First-principles data

At the PBE+D3(BJ) level, Ga2AlSbAs2 (Imm2, No. 44) shows a computed band gap of 0.17 eV.
According to vdW-DF2, the (010) Pb2O3 surface (Cmcm, No. 63) (22.2 Å film) has an electron affinity of 4.29 eV.
At the PET-MAD-S 1.6 (machine-learned potential) level, the (010) VTaNbC3 surface (Imm2, No. 44) (8.8 Å film) shows a surface energy of 1.51 J/m².
At the DFT (PBE) level, the (010) TaTiSi2 surface (Cmmm, No. 65) (11.4 Å film) shows a density of states within about 0.2 eV of the Fermi level of 0.614 states/eV per atom.
According to DFT (PBEsol), GeSn4SiN8 (Pm, No. 6) has a transverse speed of sound in a polycrystal of 2.762 km/s and an elastic Debye temperature of 377.0 K.
At the DFT (PBE) level, the (11-20) surface of In5NAs4 (R3m) (6.3 Å film) shows a surface energy of 0.39 J/m².
At the DFT-LDA level, the (010) TiPtSi2 surface (Pmc21, No. 26) (9.4 Å film) shows a density of states within about 0.2 eV of the Fermi level of 0.602 states/eV per atom.
According to DFT (PBE), the (110) La2AuZn surface (P4/mmm, No. 123) (10.7 Å film) has a surface energy of 0.77 J/m².
At the r2SCAN meta-GGA level, the (001) NaH surface (Fm-3m, No. 225) (16.8 Å film) shows a distance between the film's outermost nuclei of 14.37 Å.
At the rSCAN level, a neutral Hf-on-Ti antisite in Hf2ZrTiO8 (I-4) (48-atom cell, from the pure elements) (remark: doubtful: it includes the strain energy of another functional's geometry) shows a formation energy of -1.34 eV.
According to LAK, W substituting for Ta (3-fold site) in Ta2NbN3 (P-6) (1 in 12) (remark: doubtful: it includes the strain energy of another functional's geometry) has a substitution energy of 1.93 eV.
According to DFT (PBEsol), the neutral carbon vacancy in Hf2Ti2CN3 (R-3m, No. 166) (32-atom cell) has a density of states within about 0.4 eV of the Fermi level of 0.316 states/eV per atom.